[r²SCAN] tetragonal AuNiSr₂N in P4/mmm, neutral H interstitial (Hᵢ), 30-atom simulation cell: density of states within about 0.4 eV of the Fermi level = 0.480 states/eV per atom